HfO2 (Pca21), Al on Hf's site next to F on O's site, charge -1, spin 1/2, on the O site with 3 Hf at a mean 2.10 Å, about C1 symmetry, nucleus: Hf with 7 O at 2.05 to 2.23 Å, 3.42 Å from the atom with the most spin
functional: r²SCAN on HSE06 geometries
remark: hardly checked against measurements for such a metal; this charge is never the stable one; the electron may be partly the host's own; the orbital term is left out, and may be large; the isotropic part lacks core polarization
isotropic hyperfine coupling constant of ¹⁷⁷Hf: 29.3 MHz
dipolar ¹⁷⁷Hf hyperfine coupling constant T (A∥ = a_iso + 2T): -0.88 MHz